First-principles data

intermetallic Al₃PtCu (space group R3m, #160), at 2.5 gigapascals
functional: PBEsol
density of states within about 0.2 eV of the Fermi level: 0.336 states/eV per atom

Pb2GeTe4 (space group P21/m)
functional: r²SCAN
mean distance from the Pb site to its 6 nearest neighbours: 3.369 Å

U3Sb4 (space group I-43d)
functional: MS1
largest spin moment on one atom: 1.988 μB
measured: ordered moment = 2.36 μB (Th3P4 type, for U, U5-6 sites, net moment along [001])

intermetallic V₁₁Mo (space group Immm, #71), +1.5% strain applied along the [010] axis
functional: HSE06
calculated band gap: 0.0 eV

C₈H₉IN₂O₃ (space group P-1, #2)
functional: r2SCAN+D3(BJ)
remark: doubtful
hole mass (harmonic mean over directions): 3.962 m_e

Al₄As₄SeZn (space group R3m, #160)
functional: PBEsol
elastic constant C13: 37.79 GPa
elastic constant C33: 135.2 GPa
elastic constant C44: 32.80 GPa
Poisson's ratio (Hill average): 0.275
longitudinal speed of sound in a polycrystal: 5.457 km/s
transverse speed of sound in a polycrystal: 3.041 km/s

4H-germanium, [11-20]–[1-100] shear strain: +1.5%
functional: AM05
remark: doubtful: the k-mesh, or the interpolation on it, may be too coarse
reflectance at 589 nm: 49.35 %
refractive index at 589 nm: 5.014
measured: unstrained Ge (diamond, Fd-3m): refractive index = 4 (300 K)

BaFeLaO₆Ta (space group I-4, #82), -0.8% strain applied along the [100] axis
functional: r²SCAN
remark: doubtful: the cells may be in different spin or electronic states, so their differences needn't come from the stated change
density of states within about 0.2 eV of the Fermi level: 0.327 states/eV per atom
largest spin moment on one atom: 3.592 μB

RbAgSiBr6 (space group P312)
functional: PBEsol
formation energy: -0.9 eV/atom

CO (space group Fm-3m)
functional: r2SCAN+rVV10
shear modulus (Hill average): 130.3 GPa
Young's modulus (Hill average): 318.4 GPa
energy relative to the P213 structure: 2698 meV/atom
Poisson's ratio (Hill average): 0.222
longitudinal speed of sound in a polycrystal: 10.98 km/s
transverse speed of sound in a polycrystal: 6.564 km/s

barium chromium vanadium oxide (Ba₅Cr₂V₃O₁₄) (space group P1, #1)
functional: PBE+U
largest spin moment on one atom: 1.990 μB

zirconium vanadium tantalum silicide (Zr₃VTa₆Si₈) (space group P1, #1)
functional: PBEsol
net magnetic moment: 0.0 μB/atom

cadmium germanium nitride (CdGeN₂) (space group R-3m, #166)
functional: MACE-MPA-0 (machine-learned potential)
elastic constant C11: 89.62 GPa
elastic constant C12: 44.20 GPa
elastic constant C13: 38.90 GPa
elastic constant C33: 207.8 GPa
elastic constant C44: -2.64 GPa

yttrium disilicide (YSi₂) (space group Cmcm, #63)
functional: BEEF-vdW
density of states within about 0.2 eV of the Fermi level: 0.464 states/eV per atom

TlCdCrCl6 (space group P312)
functional: vdW-DF2
mean electron effective mass: 1.35 m_e

potassium hexachlorocadmate (K₄CdCl₆) (space group R-3c, #167), -3% biaxial strain parallel to (0001)
functional: PBEsol
calculated smallest direct gap: 4.155 eV

intermetallic ScRhSnAl₄ (space group P4/mmm, #123)
functional: PET-OMat-S (machine-learned potential)
remark: without LO-TO splitting
highest zone-center phonon frequency: 367 cm-1

ordered Hf₀.₅Ti₀.₅In₂Al₃ (space group I-42m, #121)
functional: HSE06
formation energy: -0.1 eV/atom

Ag₆PS₆Sb (space group R3, #146)
functional: MACE-MPA-0 (machine-learned potential)
formation energy: -0.1 eV/atom

potassium uranium copper telluride (KUCuTe₃) (space group Cmcm, #63)
functional: PBEsol
remark: without LO-TO splitting
highest zone-center phonon frequency: 172 cm-1

ordered YIn₀.₅Ga₀.₅CO (space group P3m1, #156)
functional: r²SCAN
elastic constant C13: 90.38 GPa
elastic constant C33: 242.5 GPa
elastic constant C44: 68.67 GPa
Poisson's ratio (Hill average): 0.264
longitudinal speed of sound in a polycrystal: 6.562 km/s
transverse speed of sound in a polycrystal: 3.716 km/s

intermetallic VRh₃ (space group Pm-3m, #221)
functional: PBEsol+SOC
density of states within about 0.2 eV of the Fermi level: 0.612 states/eV per atom
mean Fermi velocity: 4.707 10⁵ m/s

uranium diarsenide (UAs₂) (space group Pnma, #62)
functional: v2-sregTM
density of states within about 0.4 eV of the Fermi level: 1.005 states/eV per atom
spin polarisation near the Fermi level: 80.50 %
largest spin moment on one atom: 1.970 μB
measured: UAs2 (P4/nmm): ordered moment = 1.61 μB (for U, neutron diffraction)

Cd2Zn3STe4 (space group R3m), +2.25% shear strain between [1-100] and [11-20]
functional: r²SCAN
energy relative to the unstrained cell: 0.831 meV/atom
shear stress: 0.411 GPa